DFT results

[BEEF-vdW on rescaled rev-vdW-DF2 geometries] Cl in place of one Si atom in the top plane of the Si-terminated tetragonal MoSi2(112) surface, Cl relaxes off the site (remark: the same calculation in rev-vdW-DF2 missed its lab check on pure metals): Cl_Si defect formation energy with chemical potentials fixed by gas-phase HCl minus ½ H2 for Cl and the elemental solid for Si = -0.14 eV, segregation energy ΔE_seg referenced to a like site 4.4 Å beneath the surface (negative values favour this site) = -4.17 eV
[rev-vdW-DF2] single P_Si defect 4.4 Å beneath the Si-terminated t-WSi2(112) surface (remark: this method missed its lab check on pure metals): E_subst for P replacing Si, with μ(P) = E(PH3, gas) − (3/2)E(H2, gas) and μ(Si) = E(solid Si) per atom = -0.29 eV